Computed values

DFT (PBEsol) run on Sn₂PtLa₂(010) [C2/m, monoclinic], 9.3 Å thick finished: work function Φ = 3.54 eV
PET-MAD-S 1.6 (machine-learned potential) run on Sn₂Ta [I4/mcm, tetragonal], neutral Sn_Ta, tin-rich, 24 atoms/cell finished: formation energy = 0.69 eV
HSEsol run on TiP₂S₆ [R3, rhombohedral] finished: calculated smallest direct gap = 2.267 eV
PET-MAD-S 1.6 (machine-learned potential) run on ordered Sr₀.₅Ca₀.₅Ga(010) [Amm2, orthorhombic], 4.1 Å thick finished: surface energy σ = 0.70 J/m2